Simulation summary

1. amorphous In2O3, O atom (bonded to 3 In; 3.04 Å from the defect) at interstitial H (charge -1; as a hydroxyl; nearest metals In at 2.6 Å, In at 2.7 Å, In at 3.0 Å, In at 3.2 Å and In at 3.2 Å): HSE06 on r2SCAN geometries (remark: such values missed their lab check; a learned potential made the glass; it may ionize in a larger cell; metals trap two of the electrons, and in HSE06 such forms are almost never as stable as charge +1; includes a lasting rearrangement of the glass) ¹⁷O quadrupole coupling C_Q (eQV_zz/h) 4.34 MHz
2. Ru(0001) surface with a 1/4 ML p(2×2) oxygen adlayer in hcp hollow sites, C atom (bonded to O and Ru, and to 3 Ru of the surface; one of 2 alike) of intact adsorbed RuCpEt(CO)2, surface concentration Γ = 0.99 nm⁻²: RPBE ΔSCF on r2SCAN+rVV10 geometries (remark: not checked against measurements; at best metastable, as a reacted form is lower) core-level C 1s binding-energy shift (relative to C bonded to O and Ru in gaseous RuCpEt(CO)2, after adding the adsorbate-free surface's work function) -1.91 eV
3. reaction MoCp(CO)2(NO)* → MoCp(CO)2* + NO* on Mo(110) precovered with 1.7 (Cp) per nm², slab area 1.75 × 10⁻¹⁴ cm² per cell: r2SCAN+rVV10//rev-vdW-DF2 (remark: the same calculation in rev-vdW-DF2 missed its lab check on clean surfaces' barriers; an adsorbed state may be short-lived; it may split as it lands; the barrier may be too high, as the path starts above the reactants' lowest state) activation energy from the adsorbed reactant 0.62 eV
4. thermal ALD of Ir on Ir(111) from Ir(acac)3, then O2, then NH3, doses: 10 Pa for 2 s then 100 Pa for 10 s then 100 Pa for 10 s, with 5 s purges, acac: acetylacetonate: a mean-field microkinetic model on optB88-vdW//rev-vdW-DF2 (worse than guessing on published processes) (remark: this model missed its lab check; the model has no sink for the precursor's carbon, so any that stays limits growth; self-limited growth) net Ir GPC at 300 °C 0.73 atoms/nm²
5. isolated neutral K–Ir diatomic system, stationary Ir atom bombarded by K at the stated lab energy, classical treatment, repulsive wall only, lowest state found: scalar-relativistic r2SCAN (remark: not checked against measurements) Sn(E = 120 eV) 140 eV Å², Sn(E = 361 eV) 268 eV Å², Sn(E = 1203 eV) 500 eV Å², Sn(E = 3610 eV) 783 eV Å²
6. (101) surface of α-cristobalite SiO2 with a single-silanol density of 4.9 nm⁻², etch step (*O)2(*S)SiF + HF(g) + HF(g) → (*O)2SiF2 + *SH + HF(g) (HF breaking the Si-S back bond, with a second HF as the proton's relay; S in place of one of the site's O neighbours), simulation box with 1.63 nm² in-plane area: transition-state theory on RPBE//r2SCAN+rVV10 (remark: r2SCAN+rVV10 missed its lab check on barriers) common logarithm of the rate coefficient in s⁻¹ for crossing the barrier from the adsorbed state at 25 °C -13.3, common logarithm of the rate coefficient in s⁻¹ for crossing the barrier from the adsorbed state at 250 °C -2.7, common logarithm of the rate coefficient in s⁻¹ for crossing the barrier from the adsorbed state at 600 °C 2.9
7. gas-phase reaction La(OEt)3 → La(OH)(OEt)2 + C2H4: CCSD(T)//PBE0-D3(BJ) (remark: not checked against measurements) ΔrH(298 K) 54.0 kJ mol⁻¹
8. an isolated pair of neutral Li atoms, lowest electronic state found, relative to the separate atoms: scalar-relativistic Hartree-Fock (remark: not checked against measurements) potential energy of interaction with the atoms 0.25 Å apart 205.5 eV, potential energy of interaction with the atoms 0.3 Å apart 149.9 eV, potential energy of interaction with the atoms 0.35 Å apart 111.7 eV, potential energy of interaction with the atoms 0.4 Å apart 84.28 eV, potential energy of interaction with the atoms 0.45 Å apart 64.08 eV, potential energy of interaction with the atoms 0.5 Å apart 49.15 eV